Simulation summary

Q: What does PBEsol give for gallium substituting for aluminum in CaCu$_{2}$AlS$_{4}$ (I$\bar{4}$2m) (on 1 of 4 sublattice sites)?
A: The substitution energy is 0.90 eV.